DFT results

CsRbK2Au2Sb2 (Pm, #6) by LDA (remark: doubtful: it includes the strain energy of another functional's geometry) => RbKAuSb–CsKAuSb mixing energy (Ama2 endmembers as reference) 0.760 meV atom⁻¹